DFT results

formula & symmetry & theory & N(E) within ~0.2 eV of E$_F$ [states/eV per atom] & average Fermi velocity [10⁵ m/s] & arithmetic mean of the Voigt and Reuss shear moduli [GPa] & aggregate Young's modulus Y (VRH) [GPa] & c$_{11}$ [GPa] & c$_{12}$ [GPa] \\
\hline
tetragonal ZrTiAu & No. 107 & PBEsol & 0.611 & 3.286 & 51.73 & 138.0 & 200.4 & 92.19 \\